Simulation summary

## otherwise bare anatase TiO2(001) slab carrying 3.1 adsorbed HCl per nm², 1.28 nm² supercell
HSE06//r²SCAN+rVV10 results
remark: a rebuilt layer, which a real surface needn't reach; the starting surface has a lower form
shift of the vacuum level from the unmodified surface, relative to the potential deep in the slab: 1.15 eV

## NH2NH adsorbed on Mo(321) precovered with 2.4 (Cp) per nm², 1.67 nm² cell
r²SCAN+rVV10//rev-vdW-DF2 results
remark: the same calculation in rev-vdW-DF2 missed its lab check on clean surfaces; the layer has a lower arrangement that the search missed
formation energy referenced to gas-phase NH3 and H2: 0.24 eV

## SiMe3(NMe2) adsorbed on hydroxylated MgO(111), with 13.1 bridging OH per nm², molecular adsorbate, areal density 1.09 nm⁻²
ωB97M-V//r²SCAN+rVV10 results
remark: not checked against measurements
energy of adsorption, negative when adsorption is favorable: -0.67 eV

## amorphous In2O3, H atom (neighbours In at 1.91 Å (which has 5 O), In at 1.91 Å (3 O); nearest O at 2.46 and 2.51 Å) at an O vacancy holding two H (charge 0; as two H on metals; the missing O was bonded to 4 In; nearest metals In at 2.1 Å, In at 2.2 Å, In at 2.4 Å, In at 2.9 Å and In at 3.9 Å)
DFT (r2SCAN) results
remark: such values missed their lab check, which had only other elements; a learned potential made the glass
²H C_Q: 0.040 MHz
quadrupolar asymmetry parameter η_Q: 0.61